Computed values

Atomic O_ads on the (110) face of tungsten [Im-3m] ((5 4 -1) vicinal slab, no reconstruction, steps ∥ [1-11], terraces 11.6 Å across, 1 O/8.2 Å of step, step adsorption with W coordination of 1 (terrace) and 2 (step foot)) was studied in DFT-PBEsol, where its vertical distance above the unrelaxed step edge equals -0.95 Å, its signed horizontal distance from the ideal, unrelaxed step edge (downhill positive) equals 2.31 Å and its shortest O-W interatomic distance equals 2.04 Å.